{"compound": "ScMg2Al", "space_group": "Fm-3m", "method": "DFT-r2SCAN", "crystallographic density Dx [g/cc]": 2.49, "energy relative to competing phases [meV atom⁻¹]": 210, "cohesive energy (E_coh) [eV atom⁻¹]": 2.79, "DOS(EF) [per eV per atom]": 0.36}